Q: What does r2SCAN+U give for Ni2FeSbO6 (0001) (R3)?
A: The E_surf is 1.30 J m-2.

Task: estimate the DFT (r2SCAN) result for Co4Ga3Ge (2-1-13) (R3).
Answer: E_surf 1.63 J m-2